First-principles data

Within rev-vdW-DF2, AlH(N(CH3)2)* → AlH* + N(CH3)2* on Al/Co-terminated CoAl(110) is found to have an Al-N bond length in the transition state (breaking bond) of 2.17 angstrom, a magnitude of the TS imaginary frequency with the slab atoms held fixed of 39 1/cm, a net adsorbate charge at the transition state from Bader analysis of 0.38 e and an E_ZPE(TS) − E_ZPE(IS) of -0.02 eV.